Calculated properties

r2SCAN run on Ca2TiPt4Ge3 [P-4m2] finished: unsigned quadrupole coupling constant (QCC) of Ti = 4.71 MHz, highest Ti NQR frequency = 1.01 MHz
r2SCAN shifted to the HSE06 gap run on tetragonal Be2SeS [P-4m2] finished: refractive index for 589 nm light polarised normal to the c axis = 2.36, n_c(589 nm) = 2.37
r2SCAN+rVV10 run on C8H14N4S [P-1] finished: carbon 2p occupation number per atom = 2.8, centroid of the occupied C 2p PDOS (E_VBM = 0) = -5.14 eV, hydrogen 1s occupation number per atom = 0.7, centroid of the occupied H 1s PDOS (E_VBM = 0) = -5.27 eV, nitrogen 2p occupation number per atom = 3.3, centroid of the occupied N 2p PDOS (E_VBM = 0) = -5.42 eV
r2SCAN+U+rVV10 run on CoHfF6 [C2/m] finished: average QTAIM charge of Co = 1.58 e, average QTAIM charge of Hf = 2.93 e, average QTAIM charge of F = -0.75 e
r2SCAN+U run on monoclinic VSrSi2O6 [C2/c] finished: site-averaged V spin moment (incl. induced contributions) = 3 μ_B
r2SCAN run on tetragonal NiFe4Ti5 [P4/mmm] finished: free-carrier plasma frequency = 3.80 eV, v_F,rms = 3.90 ×10⁵ m/s, figure of merit ρ_0λ = 14.1 ×10⁻¹⁶ Ω m², plasma frequency along the direction where it is lowest = 3.34 eV, highest plasma frequency ω_p in any direction = 4.01 eV, ρλ product along the best axis = 12.4 ×10⁻¹⁶ Ω m²
HSE06 run on rhombohedral PuLiSe2 [R-3m] finished: theoretical E_gap = 1.3 eV
r2SCAN run on orthorhombic Al2GaZr2 [Fdd2] finished: unsigned quadrupole coupling constant (QCC) of Ga = 25.6 MHz, highest Ga NQR frequency = 14.6 MHz, Al-site V_zz = 2.74 ×10²¹ V/m², asymmetry parameter η of the Al EFG tensor = 0.45, unsigned quadrupole coupling constant (QCC) of Al = 9.73 MHz, highest Al NQR frequency = 2.81 MHz
r2SCAN+rVV10 run on Y6BeBr10 [P-1] finished: mean atomic volume = 30 Å³ per atom
r2SCAN run on tetragonal Al3AuCo2 [P4/mmm] finished: (ρλ)_max (worst transport axis) = 18.2 ×10⁻¹⁶ Ω m², degree of spin polarization of the current = 47 %
r2SCAN run on tetragonal Ag3SrBa2 [P4/mmm] (remark: metallic, and in good metals electrons carry most of the heat) finished: Pugh's ductility index (B/G) = 2.14, longitudinal wave speed c_L = 2.75 km s⁻¹, transverse speed of sound = 1.48 km s⁻¹, average sound velocity = 1.65 km s⁻¹, Debye temperature T_D = 154 K, κ_min = 0.31 W/m-K
r2SCAN run on monoclinic Zn2Au4La3 [C2/m] finished: real part of the dielectric function at 633 nm = -12, ε_2 at 633 nm = 10
r2SCAN+rVV10 run on orthorhombic Bi3Er5 [Pnma] finished: g(E_F) = 0.63 per eV per atom
r2SCAN with spin–orbit coupling run on MoFe2Pt9 [P4/mmm] finished: orbital magnetic moment of molybdenum with spins along c = 0.019 μ_B, orbital magnetic moment of iron with spins along c = 0.046 μ_B, orbital magnetic moment of molybdenum with spins along the a axis = 0.011 μ_B, orbital magnetic moment of iron with spins along the a axis = 0.063 μ_B
r2SCAN+rVV10 run on LiPbAuSe2 [P2/c] finished: Li-site V_zz = 0.057 ×10²¹ V/m², asymmetry parameter η of the Li EFG tensor = 0.55, unsigned quadrupole coupling constant (QCC) of Li = 0.055 MHz, highest Li NQR frequency = 0.029 MHz, Pb-site V_zz = 9.85 ×10²¹ V/m², asymmetry parameter η of the Pb EFG tensor = 0.21
r2SCAN run on monoclinic Ga2InSr8 [C2/m] finished: (ρλ)_max (worst transport axis) = 161 ×10⁻¹⁶ Ω m², degree of spin polarization of the current = 93 %